We ran r²SCAN+rVV10 on the reaction O-H* + Hf(MeCp)2Me2 → O-Hf(MeCp)2Me* + CH4 (Hf(MeCp)2Me2 = dimethylbis(methylcyclopentadienyl)hafnium) at a full inhibitor layer of acetic acid (bound by AcOH + OH* → C2H3O2* + H2O; 3.4 per nm²) on amorphous SiO2 surface bearing 4.1 OH groups per nm² (surface cell area 1.45 nm²) (remark: one patch of a glass that a learned potential made; the slab has a lower form) and found that its reacting H-C distance at the transition state is 1.42 Å, its reacting Hf-O distance at the transition state is 3.90 Å, its reacting O-H distance at the transition state is 1.22 Å and its reacting Hf-C distance at the transition state is 2.44 Å. When the reaction O-H* + HfCp2Me2 → O-Hf(C5H5)2Me* + CH4 (HfCp2Me2 = bis(cyclopentadienyl)dimethylhafnium) at a full inhibitor layer of (dimethylamino)trimethylsilane (bound by SiMe3(NMe2) + H* → SiC3H9* + C2H7N; 2.5 per nm²), less one molecule per cell, on amorphous HfO2 surface bearing 6.7 OH groups per nm² (surface cell area 1.19 nm²) is calculated with r²SCAN+rVV10 (remark: one patch of a glass that a learned potential made), the reacting H-C distance at the transition state is 1.28 Å, the reacting Hf-O distance at the transition state is 3.67 Å, the reacting O-H distance at the transition state is 1.38 Å and the reacting Hf-C distance at the transition state is 2.38 Å.